Calculated properties

We ran r2SCAN ΔSCF on r2SCAN+rVV10 geometries on a surface O atom (bonded to Al, and to Si of the adsorbate; 0.1 Å above the adsorbate-free surface's top heavy atom) beside intact adsorbed SiCl4 on (0001) face of AlN with three quarters of its outermost aluminum atoms bound to OH and the remainder to H2O (1.00 nm⁻² coverage) (remark: its lab check passed, but had no case like this; the slab has an unscreened polarization field; the surface is metastable, as it has a lower form; partly dissociated, with a bond stretched by over 18%; the slab's own field lowers the top's lines by roughly 0.55 eV against the substrate's; a bond of the surface opens) and found that its binding energy Eb of the oxygen 1s level with respect to the vacuum level of the surface without adsorbates (calibrated to one measured line) is 535.95 eV. When the gas-phase protolysis HfCl2F2 + HF → HfClF3 + HCl is calculated with PBE0-D3(BJ)//ωB97X-D3(BJ) (remark: the same calculation in ωB97M-V missed its lab check on activation energies), the enthalpy of the singlet transition state relative to the separated reactants at 298 K is -12.2 kJ/mol. When a normal As-As bond close to the interface between Al2O3 and the As-terminated GaAs(001) surface (1.0 Å into the GaAs from interface 1, the upper As-terminated (001) face of GaAs against Al2O3, total charge 0, reaction: among the atoms of As-As + HF, a step that breaks As-H and forms As-H) is calculated with RPBE (remark: one path at one site in one model; a more direct path may be much lower; not checked against measurements), the relative energy of the transition state (zero: separated neutral site and HF gas molecule) is 0.26 eV. When the etch step *TiCl2 + HCl(g) → *TiCl2-Cl + H (on 1 O), where Cl is shared with Ti (HCl splitting its H-Cl bond) on surface-chlorinated rutile-type TiO2(110) with Cl areal densities of 2.6 nm⁻² (terminal) and 2.6 nm⁻² (bridging) (Ti–O = 1.83/1.84/1.96/2.01 Å and Ti–Cl = 2.47/2.50 Å for one Ti of the site before the step, 1.15 nm² supercell) is calculated with HSE06-D3(BJ)//r2SCAN+rVV10 (remark: not checked against measurements; a higher saddle may lie on the way; includes the strain of a crowded layer; other bonds change too; sensitive to the slab's thickness; the product isn't quite the equation's; the saddle covers only a later part of the step; the saddle covers only part of the step), the activation energy of the reverse reaction is 1.01 eV. We ran G0W0@ωB97X-D3(BJ)//ωB97X-D3(BJ) on gaseous Si(CH2tBu)F3 (name: trifluoro(neopentyl)silane) (remark: not checked against measurements) and found that its EB of occupied level 19 (numbered from the HOMO, degenerate levels grouped) is 22.7 eV, its EB of occupied level 20 (numbered from the HOMO, degenerate levels grouped) is 26.3 eV, its EB of occupied level 21 (numbered from the HOMO, degenerate levels grouped) is 37.5 eV and its EB of occupied level 22 (numbered from the HOMO, degenerate levels grouped) is 38.3 eV. We ran ωB97M-V/SMD//B3LYP-D4 on the fourth transition state in the aqueous cleavage of the Si-N bond of SiF2-NH in the ring SiF2NH(SiH2NH)3 (a cluster model of silicon nitride) by water (helped by H3PO4) (3 further explicit waters, etchant at 1 mol/L, associative path; at this point: H transfer) and found that its Wiberg bond order between the central Si and the leaving N is 0.47, its intrinsic atomic orbital (IAO) charge on the Si center is 1.84 e and its intrinsic atomic orbital (IAO) charge of the departing nitrogen is -0.94 e. When an H atom (neighbours Zn at 1.78 Å (which has 3 O), In at 2.06 Å (6 O); nearest O at 2.56 and 2.60 Å) at an O vacancy with one H 2.7 Å away (charge -1; as H on metal; the missing O was bonded to 3 In and 1 Zn; the metals nearest to the vacant site are In at 1.5 Å, In at 2.1 Å, Zn at 2.2 Å, In at 2.4 Å and In at 3.7 Å) in In-Zn-O in the amorphous phase (In:Zn at. ratio 2:1) is calculated with r²SCAN (remark: such values missed their lab check, which had only other elements; a learned potential made the glass; it may ionize in a larger cell; metals trap two of the electrons, and in HSE06 such forms are almost never as stable as charge +1), the ²H quadrupole coupling constant C_Q is 0.026 MHz and the EFG tensor asymmetry is 0.56. We ran rev-vdW-DF2//r2SCAN+rVV10 on the etch step (*Si)2(*SiF)SiF → the surface without it + SiF2(g) (SiF2 leaving, with its neighbour's F; doped with As; As in place of a subsurface Si, two bonds from the site) on Si(100)-(2×1), with one F on each dimer atom (1.18 nm² cell) (remark: not checked against measurements; a state is metallic, and so sensitive to the k-mesh; for the first to leave a perfect terrace; for very heavy doping, and the dopant's effect is uncertain by about 0.1 eV) and found that its reaction energy to the pre-desorption adsorbed state is 3.16 eV.